First-principles data

reaction HCOOH* → HCO* + OH* on Ru(0001) precovered with 1.3 PhEt per nm², 1.59 nm² cell, PhEt: ethylbenzene by optB88-vdW//rev-vdW-DF2 (remark: the same calculation in rev-vdW-DF2 missed its lab check on clean surfaces' barriers; the clean surface's cell may differ in width) → ΔE$_{TS}$ relative to the clean surface (gas-phase reference for both) 0.00 eV